[PBEsol] Ta5Ru (space group C2/m): energy of formation = -0.20 eV per atom
[LAK] ZrFeNi2Pd2 (space group Imm2) (remark: doubtful: it includes the strain energy of another functional's geometry): energy of formation = -0.14 eV per atom
[PET-OMat-S+D3(BJ) (machine-learned potential)] ZrSHCl (space group R3m): energy of formation = -1.52 eV per atom
[rev-vdW-DF2] Ta2WMoS8 (space group P-6m2): energy of formation = -1.09 eV per atom